Simulation summary

Within PBE+D3(BJ), MoSeTe [P63mc, No. 186] is found to have a mh* (harmonic average over directions) of 1.070 m_0, a G_VRH of 41.30 GPa, a VRH-averaged elastic modulus E of 98.53 GPa, a c11 of 159.2 GPa and a c12 of 34.68 GPa.